Computed values

FeCo2NiB4 (space group Pm), substitutional Cr impurity at the Fe site, sublattice concentration 1/4 by r2SCAN → average DOS within approximately ±0.4 eV of the Fermi level 0.415 states/eV per atom
Ta3Mo2 (space group P4/mmm) by r2SCAN → average DOS within approximately ±0.4 eV of the Fermi level 0.878 states/eV per atom
Zr3PdAu2Zn3 (space group P-62m), neutral missing Zr atom, 27-atom simulation cell by HSE06 → average DOS within approximately ±0.4 eV of the Fermi level 0.577 states/eV per atom
Mg3RhAg2 (space group P-3m1), neutral missing Rh atom, 48-atom simulation cell by TM → average DOS within approximately ±0.4 eV of the Fermi level 0.339 states/eV per atom
MnZnSnO4 (space group Imma) by HSE06 → average DOS within approximately ±0.4 eV of the Fermi level 0.004 states/eV per atom, largest atomic spin magnetic moment 4.404 μ_B
CaNbO3 (space group Pnma) by r2SCAN → average DOS within approximately ±0.4 eV of the Fermi level 0.353 states/eV per atom
Ba2AgCu (space group Pmc21), La substituting for Ba (next to 4 Ag and 3 Cu), 1 in 16 by HSEsol → average DOS within approximately ±0.4 eV of the Fermi level 0.606 states/eV per atom
Mg2FeO4 (space group I41/amd), substitutional Co impurity at the Mg site, sublattice concentration 1/8 by r2SCAN (remark: doubtful) → average DOS within approximately ±0.4 eV of the Fermi level 0.319 states/eV per atom, spin polarization ratio near the Fermi energy 99.64 %, total magnetization of the cell 17 μ_B, largest atomic spin magnetic moment 3.582 μ_B
Mo3VS4Te4 (space group Imm2), neutral missing S atom (next to 3 Mo), 24-atom simulation cell by r2SCAN+rVV10 → average DOS within approximately ±0.4 eV of the Fermi level 0.475 states/eV per atom
Cu3Au-type Pt3Sn, substitutional Ga impurity at the Sn site, sublattice concentration 1/8 by HSE06 → average DOS within approximately ±0.4 eV of the Fermi level 0.280 states/eV per atom
MgY3N (space group Pm-3m), neutral Mg-on-Y antisite, 40-atom cell by LDA → average DOS within approximately ±0.4 eV of the Fermi level 0.864 states/eV per atom
YZr2Pt9 (space group P4/mmm), neutral Pt vacancy (site 1 of 4), 24-atom cell by PBEsol → average DOS within approximately ±0.4 eV of the Fermi level 0.362 states/eV per atom